DFT results

1. hexagonal Y$_5$Sb$_3$ (yttrium antimonide) (P6$_3$/mcm), +2% uniaxial strain along [1-100], other dimensions held: GGA-PBEsol avg. NN distance r$_{NN}$ 3.062 angstrom, shortest Y–neighbor distance in the first coordination shell 3.035 angstrom, longest Y bond length in the first coordination shell 3.914 angstrom
2. WSeTe, two-dimensional crystal: GGA-PBEsol avg. NN distance r$_{NN}$ 2.591 angstrom, geometric thickness (center to center of the outermost atoms) 3.488 angstrom, a-axis length 3.378 angstrom, average nearest-neighbor distance at the 6-coordinate W site 2.618 angstrom
3. WVS2Se2 (P-6m2), on the lattice of WMoS2Se2: PBE+D3(BJ) avg. NN distance r$_{NN}$ 2.442 angstrom, average nearest-neighbor distance at the 6-coordinate V site 2.464 angstrom
4. HfVN2 (P-6m2), on the lattice of HfTiN2: GGA-PBEsol avg. NN distance r$_{NN}$ 2.164 angstrom, average nearest-neighbor distance at the 6-coordinate V site 2.140 angstrom
5. tetragonal ScInAlN$_3$ (scandium indium aluminum nitride) (I4mm), +2% uniaxial strain along [110], other dimensions held: GGA-PBEsol avg. NN distance r$_{NN}$ 2.076 angstrom, shortest N–neighbor distance in the first coordination shell 2.032 angstrom, longest N bond length in the first coordination shell 2.432 angstrom
6. GeSc$_2$SeTe$_3$, two-dimensional crystal: GGA-PBEsol avg. NN distance r$_{NN}$ 2.776 angstrom, geometric thickness (center to center of the outermost atoms) 10.38 angstrom, a-axis length 3.933 angstrom, average nearest-neighbor distance at the 6-coordinate Sc site 2.809 angstrom
7. rhombohedral GeSb$_2$SeTe$_3$ (R3m), -2.25% uniaxial strain along [11-20], other dimensions held: rev-vdW-DF2 avg. NN distance r$_{NN}$ 2.914 angstrom, shortest Se–neighbor distance in the first coordination shell 2.848 angstrom, longest Se bond length in the first coordination shell 3.125 angstrom
8. trigonal WMoN$_2$ (tungsten molybdenum nitride) (P$\bar{3}$m1), +2.4% biaxial strain in the (0001) plane, other dimensions held: GGA-PBE avg. NN distance r$_{NN}$ 2.213 angstrom, shortest Mo–neighbor distance in the first coordination shell 2.228 angstrom, longest Mo bond length in the first coordination shell 2.228 angstrom
9. HfS$_2$ (hafnium sulfide), two-dimensional crystal, +2% uniaxial strain along a shortest lattice vector: GGA-PBE avg. NN distance r$_{NN}$ 2.550 angstrom, geometric thickness (center to center of the outermost atoms) 2.863 angstrom, shortest Hf–neighbor distance in the first coordination shell 2.550 angstrom, longest Hf bond length in the first coordination shell 2.569 angstrom, resulting in-plane strain in the transverse direction -0.377 %
10. hexagonal MnCoGe, +2.4% biaxial strain in the (0001) plane, other dimensions held: GGA-PBE avg. NN distance r$_{NN}$ 2.462 angstrom, shortest Mn–neighbor distance in the first coordination shell 2.562 angstrom, longest Mn bond length in the first coordination shell 2.731 angstrom
11. orthorhombic PbV$_2$O$_6$ (lead vanadium oxide) (Pnma), +1.2% shear strain between [001] and [010]: GGA-PBEsol avg. NN distance r$_{NN}$ 1.805 angstrom, shortest O–neighbor distance in the first coordination shell 1.615 angstrom, longest O bond length in the first coordination shell 2.042 angstrom
12. trigonal YScInN$_3$ (yttrium scandium indium nitride) (P3m1), -2.4% biaxial strain in the (11-20) plane, other dimensions held: GGA-PBEsol avg. NN distance r$_{NN}$ 2.247 angstrom, shortest In–neighbor distance in the first coordination shell 2.263 angstrom, longest In bond length in the first coordination shell 2.327 angstrom